When MgCu2-type Ru2Th is calculated with r²SCAN (remark: the magnetic order is undecided), the maximum local magnetic moment is 0.34 Bohr magnetons, the net magnetization is 0.03 T, the Fermi-level spin polarization magnitude is 13 % and the energy gain of the FM state over the most stable alternative spin configuration is -2 meV per magnetic atom.